{"formula": "Heusler FeCo2In", "sg": "Fm-3m", "xc": "DFT-PBEsol", "average DOS within approximately ±0.4 eV of the Fermi level [states/eV per atom]": 0.599, "DOS spin polarization near EF [%]": -26.08, "maximum local spin moment [Bohr magnetons]": 2.840}
{"formula": "praseodymium cobalt boride (PrCo2B2)", "sg": "No. 139", "case": "(101) surface, 9.9 Å film", "xc": "PBEsol+SOC", "vacuum work function [eV]": 4.75}